Calculated properties

At the DD-RSH-CAM level, a zinc interstitial in ordered Ge0.25Si0.75 (space group P-4m2, no. 115) (ordered alloy) shows a Zn–Si nearest-neighbour bond length for charge +2 of 2.50 Å, a Zn–Si nearest-neighbour bond length for charge +1 of 2.47 Å and a Zn–Si nearest-neighbour bond length for charge 0 of 2.46 Å. At the HSE06 level, interstitial Zn in beta-MoSi2 (space group P6222) (remark: this charge state isn't settled) shows a Zn–Si nearest-neighbour bond length for charge +2 of 2.14 Å and a Zn–Si nearest-neighbour bond length for charge 0 of 2.14 Å. According to DD-RSH-CAM, a zinc-for-carbon substitution in 4H-carborundum (space group P6_3mc, no. 186) (2b site, CN = 4 (Si), d_avg = 1.88 Å) has a Zn–Si nearest-neighbour bond length for charge +1 of 2.23 Å, a Zn displacement from the ideal lattice site, charge state +1 of 0.01 Å, a Zn–Si nearest-neighbour bond length for charge 0 of 2.15 Å, a Zn displacement from the ideal lattice site, charge state 0 of 0.08 Å, a Zn–Si nearest-neighbour bond length for charge -1 of 2.13 Å and a Zn displacement from the ideal lattice site, charge state -1 of 0.06 Å.